{"formula": "Ba2TiSnS6", "sg": "P4mm, no. 99", "xc": "GGA-PBEsol", "energy of formation [eV per atom]": -1.3}
{"formula": "Pd2NiIn4", "sg": "R-3m, no. 166", "xc": "HSE", "remark": "doubtful: it includes the strain energy of another functional's geometry", "energy of formation [eV per atom]": -0.4}
{"formula": "CaAuBi", "sg": "P4/nmm", "xc": "WC", "energy of formation [eV per atom]": -0.6}
{"formula": "Sc4AsTe4", "sg": "C2/m, no. 12", "xc": "HSE", "energy of formation [eV per atom]": -1.5}
{"formula": "NiGe2", "sg": "I4/mmm, no. 139", "xc": "r2SCAN-L", "remark": "doubtful: it includes the strain energy of another functional's geometry", "energy of formation [eV per atom]": 0.3}
{"formula": "GeSi11", "sg": "P31m, no. 157", "xc": "GGA-PBEsol", "energy of formation [eV per atom]": 0.0}
{"formula": "Fe2Mo", "sg": "P63/mmc, no. 194", "xc": "LDA", "remark": "doubtful: it includes the strain energy of another functional's geometry", "energy of formation [eV per atom]": -0.1}
{"formula": "Au7Cu2", "sg": "C2/m, no. 12", "xc": "MACE-MPA-0 (machine-learned potential)", "energy of formation [eV per atom]": 0.0}
{"formula": "Ni5Ge", "sg": "C2/m, no. 12", "xc": "PET-OMat-S (machine-learned potential)", "energy of formation [eV per atom]": -0.2}
{"formula": "Ca2Rh", "sg": "I4/mcm", "xc": "AM05", "remark": "doubtful: it includes the strain energy of another functional's geometry", "energy of formation [eV per atom]": -0.2}
{"formula": "W4NiGaS8", "sg": "F-43m, no. 216", "xc": "optB86b-vdW", "remark": "doubtful: it includes the strain energy of another functional's geometry", "energy of formation [eV per atom]": -0.7}
{"formula": "InAl4N5", "sg": "Imm2, no. 44", "xc": "PET-OMAD-S (machine-learned potential)", "energy of formation [eV per atom]": -1.2}